Computed values

| crystal | system | method | remark | calculated band-centre energy of the second-lowest minority-spin gap-state band, referenced to the VBM [eV] | calculated E$_{bottom}$ of the second-lowest minority-spin in-gap impurity band measured from the VBM [eV] | calculated top of the second-lowest minority-spin impurity band in the gap above the valence band edge [eV] | filling of the second-lowest spin-minority impurity band within the gap [%] | Mg-projected weight of the second-lowest minority-spin IB in the gap [%] | neighbor-atom character around Mg of the second-lowest in-gap impurity band in the minority-spin channel [%] |
|---|---|---|---|---|---|---|---|---|---|
| 3C-SiC:Mg (F-43m, 1.56% of Si sites, [Mg] = 7.6×10²⁰ cm⁻³) | periodically repeated neutral dopants, lattice constants fixed at the undoped r2SCAN values, no SOC | TASK on r2SCAN geometries | not checked against measurements; the valence band edge is ill-defined | 0.52 | 0.45 | 0.58 | 3 | 4 | 42 |